First-principles data

silicon (100) (clean p(2×2) buckled-dimer starting surface, added chlorine coverage 10.2 nm⁻²), one impact of a neutral 15 eV Ar atom, incident along the normal, on a line that passes 1.55 Å from Cl 0.7 Å below the top and 1.81 Å from Cl 1.9 Å below the top, slab at 0 K by r2SCAN molecular dynamics (remark: the total energy wasn't well conserved; one trajectory, not a mean) -> residual kinetic energy of the retained atoms when the run ends at 643 fs 3.19 eV, ΔE_pot at end of run (643 fs) 4.37 eV, cumulative energy removed by heat-bath damping at the end of the run (t = 643 fs) 6.27 eV